Calculated properties

With DFT (r2SCAN), we obtain for Au5Zn in P4/mmm an interband contribution to ε2 at 3 eV of 7.4 and an interband contribution to ε2 at 5 eV of 4.6. With r2SCAN+rVV10, we obtain for C₁₂H₁₅NO₆ in P2₁ a me* (7° from [100]) of 26 m_e and an electron m* (∥ b) of 28 m_e. With r2SCAN+rVV10, we obtain for LaAuSbS in R3̄m a n(La 5d) per atom summed over filled states of 1.9, a n(La 4f) per atom summed over filled states of 0.2, a normalized first moment of the occupied La 4f projected density of states about EF of -2.57 eV, a n(Au 5d) per atom summed over filled states of 9.6, a normalized first moment of the occupied Au 5d projected density of states about EF of -5.11 eV and a n(Sb 5s) per atom summed over filled states of 1.7. Calculations on BaCuSn2S4 in Cmcm with DFT (r2SCAN) yield a plasma energy ħω_p of 2.34 eV, a root mean square (RMS) electron velocity on the Fermi surface of 4.29 ×10⁵ m/s, a product of resistivity and mean free path of 40.4 ×10⁻¹⁶ Ω m², a minimum plasma frequency of 1.82 eV, a plasma frequency along the direction where it is highest of 3.03 eV and a ρλ product along the best axis of 24.3 ×10⁻¹⁶ Ω m². Calculations on Cd3ZnCl8 in R-3m with r2SCAN+rVV10 yield a formation energy of -1.4 eV atom⁻¹. With DFT (r2SCAN), we obtain for RbTl₂NpF₈ in I4̄m2 a saturation magnetization of 0.10 T. With DFT (r2SCAN), we obtain for YSc₃Al₈ in P3m1 an Y 4d contribution to N(EF) in states per eV per Y atom of 0.87, a Sc 3d contribution to N(EF) in states per eV per Sc atom of 1.05 and an Al 3p contribution to N(EF) in states per eV per Al atom of 0.24. With r2SCAN+U, we obtain for K₂CoF₅ in Pmmm a n(K 3p) per atom summed over filled states of 6.0, a barycentre of the filled part of the K 3p band referenced to the valence band edge Ev of -10.47 eV, a n(Co 3d) per atom summed over filled states of 6.6, a barycentre of the filled part of the Co 3d band referenced to the valence band edge Ev of -4.40 eV, a n(F 2p) per atom summed over filled states of 5.7 and a barycentre of the filled part of the F 2p band referenced to the valence band edge Ev of -2.15 eV. Calculations on Ti₃ZnO in Cmcm with DFT (r2SCAN) (remark: metallic, and in good metals electrons carry most of the heat) yield a κel at 300 K from the Wiedemann–Franz relation of 16 W/(m K), a B/G ratio of 1.63, a speed of longitudinal sound waves of 7.20 km s⁻¹, a transverse sound velocity of 4.18 km s⁻¹, a mean sound velocity vm of 4.64 km s⁻¹, a Debye characteristic temperature of 582 K and a κL,min of 1.5 W/(m K). With r2SCAN+rVV10, we obtain for matlockite-type CaBrF a basal-plane hole effective mass of 4.5 m_e and an effective hole mass along the crystallographic c axis of 2.8 m_e. Calculations on BaAuGa₃ in I4mm with DFT (r2SCAN) yield a density of states at the Fermi level with spin-orbit coupling of 0.40 per eV per atom. Calculations on alpha-P₃N₅ in C2/c with r2SCAN + SOC yield a spin-orbit-induced spin splitting in the valence band of 0.00 meV, a VB spin-splitting coefficient α of 0.00 eV Å, a conduction-band spin splitting of 0.00 meV and a linear spin-splitting coefficient of the conduction band of 0.00 eV Å. With DFT (r2SCAN), we obtain for Co₄Zn₃ in I4/mmm a distance between nearest cobalt atoms of 2.39 Å and a NN Co–Zn separation of 2.56 Å. Calculations on Y2CoRhGa in Imm2 with DFT (r2SCAN) (remark: metallic, and in good metals electrons carry most of the heat) yield a B/G ratio of 2.78, a speed of longitudinal sound waves of 4.63 km s⁻¹, a transverse sound velocity of 2.28 km s⁻¹, a mean sound velocity vm of 2.56 km s⁻¹, a Debye characteristic temperature of 285 K and a κL,min of 0.71 W/(m K). Calculations on Rh₂InAs in P2₁/c with DFT (r2SCAN) yield a Rh 4d contribution to N(EF) in states per eV per Rh atom of 0.44, an In 5s contribution to N(EF) in states per eV per In atom of 0.057, an In 5p contribution to N(EF) in states per eV per In atom of 0.29, an As 4s contribution to N(EF) in states per eV per As atom of 0.041 and an As 4p contribution to N(EF) in states per eV per As atom of 0.28. Calculations on Ca₂AsPO₇ in Cm with DFT (r2SCAN) yield a Vzz at the Ca nucleus of -2.50 ×10²¹ V/m², a η of the EFG at Ca of 0.95, a modulus of the calcium nuclear quadrupole coupling e²Qq/h of 2.47 MHz, a Ca NQR frequency ν_NQR (highest line) of 0.478 MHz, a Vzz at the As nucleus of 17.8 ×10²¹ V/m² and a η of the EFG at As of 0.04. With DFT (r2SCAN), we obtain for Fe₆CoIr in P4/mmm an on-site magnetic moment m_Co of 1.99 Bohr magnetons and an on-site magnetic moment m_Ir of 0.79 Bohr magnetons. With DFT (r2SCAN), we obtain for V₆Mo₅Sn in Immm a wavelength of the dip in R(λ) of 400 nm and a minimum reflectance of the dip of 56 %. With r2SCAN+rVV10, we obtain for Na2ReCl6 in R-3 a cell volume per atom of 24 A^3/atom. With r2SCAN+U, we obtain for spinel CdCr2O4 in Fd-3m a shear modulus of 59.7 GPa, a Young's modulus (Y) of 162 GPa, a Poisson's ratio σ of 0.35, a density of 5.81 g/cm3, a bulk modulus under hydrostatic loading of 186 GPa and an A^U of 0.87. Experimentally, it has a density of 5790 kg/m³, or 5.79 g/cm³. With DFT (r2SCAN), we obtain for MgNi2Al9 in I41/amd a Vzz at the Mg nucleus of -0.67 ×10²¹ V/m², a η of the EFG at Mg of 0.00, a modulus of the magnesium nuclear quadrupole coupling e²Qq/h of 3.23 MHz, a Mg NQR frequency ν_NQR (highest line) of 0.970 MHz, a Vzz at the Ni nucleus of -1.31 ×10²¹ V/m² and a η of the EFG at Ni of 0.16. With hybrid DFT (HSE06), we obtain for Cs2NaBi in Cmcm a calculated band gap of 0.7 eV. Calculations on CrPd14Bi in P4/mmm with DFT (r2SCAN) yield a Cr 3d contribution to N(EF) in states per eV per Cr atom of 1.82, a Pd 4d contribution to N(EF) in states per eV per Pd atom of 1.21, a Bi 6s contribution to N(EF) in states per eV per Bi atom of 0.11 and a Bi 6p contribution to N(EF) in states per eV per Bi atom of 0.30. Calculations on Fr₄HgSb₂ in R3̄m with r2SCAN+rVV10 yield a calculated band gap of 0.7 eV. Calculations on Pr₂O₂S in P3̄m1 with DFT (r2SCAN) yield an average electron effective mass of 0.67 m_e. With r2SCAN+rVV10, we obtain for Cs₂SnS₃ in C2/m a NN Sn–S separation of 2.34 Å and a NN Cs–S separation of 3.39 Å. Calculations on Ti₄NiBi₂ in I4/mcm with DFT (r2SCAN) yield a volume dependence of the magnetic moment, ∂ln m/∂ln V of 2.22 and a bulk modulus under hydrostatic loading of 87.6 GPa. Calculations on LiLa₄CuO₈ in Cmmm with DFT (r2SCAN) yield a ⟨q_Bader⟩(Li) of 0.89 e, a ⟨q_Bader⟩(La) of 2.11 e, a ⟨q_Bader⟩(Cu) of 1.27 e and a ⟨q_Bader⟩(O) of -1.33 e. With r2SCAN+rVV10, we obtain for CuMnTeSe in R3m a Cu 3d contribution to N(EF) in states per eV per Cu atom of 0.40, a Mn 3d contribution to N(EF) in states per eV per Mn atom of 0.18, a Te 5s contribution to N(EF) in states per eV per Te atom of 0.010, a Te 5p contribution to N(EF) in states per eV per Te atom of 0.88 and a Se 4p contribution to N(EF) in states per eV per Se atom of 0.26. With DFT (r2SCAN), we obtain for LaTa₂Ru₂ in I4/mmm a mean imaginary part of the interband dielectric function from 800 to 2500 nm of 29. With DFT (r2SCAN), we obtain for BaCu₃Ti₄O₁₂ in Im3̄ an average electron effective mass of 2.10 m_e. Calculations on Cs₂NaVBr₆ in Fm3̄m with r2SCAN+U+rVV10 yield a net spin moment of 0.2 Bohr magnetons per atom.